Calculated properties

r2SCAN+rVV10 gives the etch step (*O)2SiF2 + F(g) → (*O)SiF3 + *O• (F• breaking the Si-O back bond, from the Si side; once the site has reacted with 1 HF) on crystalline SiO₂ in the α-cristobalite form, (101) face, with 4.9 F atoms/nm² (1.63 nm² surface cell) (remark: not checked against measurements; a structure isn't fully relaxed) an adsorption energy E_ads prior to reaction, with negative values for exothermic adsorption of -0.37 eV. DD-RSH-CAM gives a Cl interstitial defect in monoclinic ordered Sc₀.₁₂₅Al₀.₈₇₅N (#8) (alloy with ordered site occupancies) (remark: a lower state may be missing; a charge may not be stable; the guest may have taken a host atom's site; a further charge may be stable; this method missed its lab check) a maximum stable charge state of 3 e. r2SCAN ΔSCF on r2SCAN+rVV10 geometries gives a C atom (bonded to H and 2 C; one of 3 alike) of intact adsorbed pyridine on Si(111) slab with every first-layer Si singly terminated by F (coverage = 0.87/nm2) (remark: an idealized termination; less sure, as electrons probably drifted into a level that the hole pulls down) an EB(C 1s) (adsorbate-free surface E_vac = 0, calibrated to one experimental line) of 291.90 eV. optB88-vdW on rev-vdW-DF2 geometries predicts that an ordered monolayer of the carboxylic acid C13H26O2 (R-COOH → RCOO* + ½ H2, R = dodecyl) on bare Pt(111) substrate (molecules packed at 5 per nm², 1 to a cell) (remark: this kind of calculation missed its lab check; such changes were mostly too negative; noisy by about 0.05 eV) has a work function shift relative to the uncoated surface of -2.14 eV. r²SCAN gives a substitutional N impurity at the C site next to a N interstitial defect in 4H-silicon carbide (C_h site, net magnetic moment 1 μB at q = +1 and 0 μB at q = 0, not the lowest-energy form but a metastable one at q = +1) (remark: one charge would lose its carrier to a band; the carrier changes its orbital on the way; from an extrapolated curve; such barriers missed their lab check, and real ones can be far lower) a classical barrier for hole capture at charge state 0 (configuration-coordinate diagram) of 0.11 eV and an Eb (Marcus), hole capture, q = 0 of 0.12 eV. ωB97M-V/SMD//B3LYP-D4 with no outer waters gives the Ge(C₆H₅O₃)(OH)₅²⁻ ion in water solution (octahedral, singlet, ligand bound by 1 phenolic O; ligand, in any protonation state: maltolate) an intrinsic atomic orbital (IAO) charge of the Ge atom of 1.64 e, an intrinsic atomic orbital charge on the maltolate ligand of -0.64 e, an average net charge per OH⁻ ligand from IAO population analysis of -0.60 e and a partial charge on the most positive H atom from intrinsic atomic orbital analysis of 0.372 e. B2GP-PLYP-D3(BJ)//ωB97X-D3(BJ) gives the gas-phase dissociative ionization e⁻ + Co(MeCp)(chd) → Co(MeCp)⁺ + chd + 2 e⁻ (chd: 1,3-cyclohexadiene) (remark: not checked against measurements; the double hybrid and the other functionals disagree) a thermochemical onset at 0 K of 10.55 eV. HSE gives the Ga_As substitutional defect near the Al₂O₃/In₀.₅Ga₀.₅As(001) interface (cation-terminated In₀.₅Ga₀.₅As face) (5.0 Å into the In0.5Ga0.5As from interface 1, the upper cation-terminated (001) face of In0.5Ga0.5As against Al2O3, at a site bonded to 2 Ga + 2 In, Fermi level at the VBM of In0.5Ga0.5As, against α-Ga and grey As) (remark: one site in one model; a hybrid's energy for a metal is a doubtful reference; not checked against measurements) a ΔHf (q = 0) of 2.20 eV, a ΔHf (q = -1) of 2.63 eV and a ΔHf (q = -2) of 3.39 eV.